compound, case, method, remark, result
an extra Au atom in amorphous Ta50N32O18, "relaxed from the largest voids, mean over sites", r²SCAN, this method missed its lab check; a learned potential made the glass; single hops understate the barrier to diffusion, lowest barrier for a single hop 2.61 eV; solution energy at the easiest hop's saddle against bulk Au 3.52 eV
amorphous Ta50C25N25 with one added Rh atom, "relaxed from the largest voids, mean over sites", RPBE on r2SCAN geometries, the same calculation in r2SCAN missed its lab check; a learned potential made the glass; the glass settled further at some sites; single hops understate the barrier to diffusion, lowest barrier for a single hop 1.51 eV; solution energy at the easiest hop's saddle against bulk Rh 1.59 eV
an extra K atom in amorphous Ti37Al27C36, "relaxed from the largest voids, mean over sites", PBEsol on r2SCAN geometries, the same calculation in r2SCAN missed its lab check; a learned potential made the glass; the glass settled further at some sites; other atoms move most in some hops; some hops end in hardly any well; single hops understate the barrier to diffusion, lowest barrier for a single hop 1.45 eV; solution energy at the easiest hop's saddle against bulk K 4.20 eV
amorphous Ti37Al27C36 with one added B atom, "relaxed from the largest voids, mean over sites", PBEsol on r2SCAN geometries, the same calculation in r2SCAN missed its lab check; a learned potential made the glass; the glass settled further at some sites; single hops understate the barrier to diffusion, lowest barrier for a single hop 1.20 eV; solution energy at the easiest hop's saddle against bulk B 1.11 eV
amorphous TiN with one added Cu atom, "relaxed from the largest voids, mean over sites", r²SCAN, this method missed its lab check; a learned potential made the glass; the glass settled further at some sites; single hops understate the barrier to diffusion, lowest barrier for a single hop 1.23 eV; solution energy at the easiest hop's saddle against bulk Cu 2.47 eV
an extra Mo atom in amorphous Ir45Ta55, "relaxed from the largest voids, mean over sites", r²SCAN, this method missed its lab check; a learned potential made the glass; single hops understate the barrier to diffusion, lowest barrier for a single hop 1.57 eV
amorphous W39Si23N38 with one added Cu atom, "relaxed from the largest voids, mean over sites", PBEsol on r2SCAN geometries, the same calculation in r2SCAN missed its lab check; a learned potential made the glass; single hops understate the barrier to diffusion, lowest barrier for a single hop 0.89 eV; solution energy at the easiest hop's saddle against bulk Cu 1.06 eV
an extra Ir atom in amorphous Ru50Ta50, "relaxed from the largest voids, mean over sites", r²SCAN, this method missed its lab check; a learned potential made the glass; single hops understate the barrier to diffusion, lowest barrier for a single hop 1.03 eV